First-principles data

ordered Mg0.75Cd0.25Te [P-43m, #215], Ta_Mg center, an ordered alloy by HSE06 -> minimum Ta–Te interatomic distance in charge state 0 2.76 Å, magnitude of the Ta displacement from its lattice site for defect charge 0 0.08 Å, minimum Ta–Te interatomic distance in charge state -1 2.76 Å, magnitude of the Ta displacement from its lattice site for defect charge -1 0.33 Å